Computed values

| Compound | Symmetry | System | Functional | Remark | Result |
|---|---|---|---|---|---|
| TaN | #187 | cleavage fracture on a (10-10) plane decorated with Al_Ta substitutional defects, WC prototype, Al coverage 2.95 nm⁻², i.e. 1 Al per 4 primitive in-plane cells, charge-neutral supercell, cut through an interplanar gap of 1.70 Å, one face N-terminated and the other Ta-terminated | r²SCAN | r2SCAN probably overstates the clean faces' magnetism | cleavage stress σ at an opening of 2.2 Å (unrelaxed) 3.08 GPa |
| Cu | Fm-3m | cleavage through a sheet of Cd on Cu sites in the (100) plane, 3.92 Cd per nm² or 1 per 4 primitive cells of the plane, neutral cell, cut between atomic planes 1.79 Å apart | r²SCAN | - | cleavage stress σ at an opening of 2.2 Å (unrelaxed) 4.06 GPa |
| Si2N2O | Cmc21 | cleavage on the (100) plane, sinoite structure, axes c < b < a, a cut that shares one atomic plane's atoms between the two sides, with O outermost on both sides | r²SCAN | this cut was chosen for its relaxed work, and a flat one may break fewer bonds | cleavage stress σ at an opening of 0.15 Å (unrelaxed) 38.1 GPa; cleavage stress σ at an opening of 0.3 Å (unrelaxed) 52.3 GPa; cleavage stress σ at an opening of 0.45 Å (unrelaxed) 54.8 GPa; cleavage stress σ at an opening of 0.6 Å (unrelaxed) 51.7 GPa; cleavage stress σ at an opening of 0.8 Å (unrelaxed) 44.3 GPa; cleavage stress σ at an opening of 1.05 Å (unrelaxed) 34.1 GPa |
| ZrO2 | #137 | cleavage fracture on (001) planes, tetragonal structure, cut between atomic planes 0.56 Å apart, O-terminated on both sides | r²SCAN | - | cleavage stress σ at an opening of 1.4 Å (unrelaxed) 9.44 GPa; cleavage stress σ at an opening of 1.9 Å (unrelaxed) 4.71 GPa; cleavage stress σ at an opening of 2.6 Å (unrelaxed) 1.74 GPa; cleavage stress σ at an opening of 3.6 Å (unrelaxed) 0.39 GPa |
| SiC | #186 | cleavage fracture on (11-20) planes, 4H polytype, interlayer spacing 1.54 Å at the cleavage plane, mixed Si/C termination on both faces | r²SCAN | - | cleavage stress σ at an opening of 1.05 Å (unrelaxed) 43.4 GPa; cleavage stress σ at an opening of 1.4 Å (unrelaxed) 27.0 GPa; cleavage stress σ at an opening of 1.9 Å (unrelaxed) 11.2 GPa; cleavage stress σ at an opening of 2.6 Å (unrelaxed) 3.18 GPa; cleavage stress σ at an opening of 3.6 Å (unrelaxed) 0.62 GPa |